First-principles data

With r2SCAN meta-GGA, we obtain for GaCdZr₄ in I422, No. 97 (+2% [110] uniaxial strain) a lattice constant a of 7.018 Å, a lattice constant c of 5.250 Å, a density of 7.026 g/cm³, a mean distance to the nearest neighbour of 2.852 Å, a shortest distance from Ga to its first shell of neighbours of 2.625 Å and a longest distance from Ga to its first shell of neighbours of 2.991 Å.

With DFT-LDA, we obtain for Ru₂Ge in Immm, No. 71 a density of states within about 0.4 eV of the Fermi level of 0.971 states/eV per atom and a highest zone-centre vibration of the computed cell of 281.6 cm⁻¹.

Calculations on ordered AlP₀.₈₇₅As₀.₁₂₅ in P3m1, No. 156 with PET-OMat-S (machine-learned potential) yield a shear modulus (Hill average) of 45.38 GPa, a Young's modulus (Hill average) of 114.4 GPa, an elastic constant C11 of 145.7 GPa, an elastic constant C12 of 55.61 GPa, an elastic constant C13 of 37.34 GPa and an elastic constant C33 of 165.1 GPa.

With DFT (PBEsol), we obtain for CaN₂ in I4/mmm, No. 139 a density of states within about 0.2 eV of the Fermi level of 0.424 states/eV per atom, a mean Fermi velocity of 5.721 10⁵ m/s, a Drude plasma energy (mean over directions) of 5.656 eV, a Drude plasma energy (in the basal plane) of 4.699 eV, a Drude plasma energy (along c) of 7.199 eV and a resistivity times mean free path, ρλ (mean over directions) of 9.762 10⁻¹⁶ Ω m².

Calculations on CsRbAu2F8 in Imm2 with PET-MAD-S 1.6 (machine-learned potential) yield an energy of formation of -1.97 eV/atom.

With DFT (PBEsol), we obtain for K₂SCl₄Br₂ in I4/m, No. 87 a mean electron mass of 0.47 m_e.

With MACE-MPA-0 (machine-learned potential), we obtain for TiWSiC₃ in P3m1, No. 156 a volume of 11.9 Å³/atom.

Calculations on Zn₂Pb₃S₃Te₂ in R3m, No. 160 with MACE-MPA-0 (machine-learned potential) (remark: without LO-TO splitting) yield a top optical phonon of 232 cm-1.

Calculations on CdH₄O₂Br₂ in C2/m, No. 12 (constrained to the MgH₄O₂Br₂ lattice) with DFT (PBEsol) yield a lowest optical phonon at the zone centre (negative if imaginary) of -134.1 cm⁻¹, a mean electronic relative permittivity of 3.073 and a long-wavelength refractive index (mean over directions) of 1.753.

Calculations on CsCdP in P63/mmc with vdW-DF3-opt1 yield a calculated band gap of 0.26 eV.

Calculations on SnGeSi₄ in P3m1, No. 156 with optB88-vdW (remark: doubtful: it includes the strain energy of another functional's geometry) yield an energy of formation of 0.12 eV/atom.

Calculations on Cd₇S₂Se₃Te₂ in R3m, No. 160 with WC (remark: doubtful: it includes the strain energy of another functional's geometry) yield an energy of formation of -0.48 eV/atom.